First-principles data

Crystal	Space group	observed	Functional	Remark	Bulk modulus [GPa]
KNaTeCl6	P312	-	PET-OMAD-S (machine-learned potential)	-	10
ScSbSe3	P21/m	-	LDA	-	36
Ag2HgSiTe2Se2	Pc	-	r²SCAN	-	40
Ca3NbN3	Cmcm	-	PET-OMat-S (machine-learned potential)	-	78
Ti6GaSb	Pm-3	-	PET-OMat-S (machine-learned potential)	-	106
SrCaC4N4S4	C2	-	GGA-PBEsol	-	29
TiGaAs	P4/nmm	-	GGA-PBEsol	-	114
RhCd2	P4/mmm	-	HSE03	-	93
GaAl2P3	Imm2	-	r²SCAN	-	90
TaWMo2	C2/m	-	SevenNet-0 (machine-learned potential)	-	261
WRu2Si	P4/mmm	-	GGA-PBEsol	-	312
CaWO4	P2/c	CaWO4 (scheelite, I41/a): bulk modulus 76.5 GPa (single crystal, 298 K, adiabatic)	PET-OMAD-S (machine-learned potential)	-	80
Tl3ClBr2	P-3m1	-	GGA-PBEsol	-	22
V2MoWO10	P-4	-	rVV10	not the ground state	33
Ti2TaN3	Immm	-	PET-OMat-S (machine-learned potential)	-	277
Ba3Mg2Cu2Bi4	P-3m1	-	PET-MAD-S 1.6 (machine-learned potential)	-	39
Zr4Ga2CN	P-3m1	-	GGA-PBEsol	-	145
Y2NiN2	I4/mmm	-	MACE-MPA-0 (machine-learned potential)	-	147
La3SnO	Pm-3m	-	GGA-PBEsol	-	79
Sr2AuSi	Amm2	-	MACE-MPA-0 (machine-learned potential)	-	39
HfZrV2Si2	I4mm	-	HSE	-	171
Hf3ZrCN3	Pmmm	-	GGA-PBEsol	-	272
LiNaGa2S4	I-4	-	PET-OMat-S (machine-learned potential)	-	40
Mn3ReGa4Si4	I4mm	-	GGA-PBEsol	-	186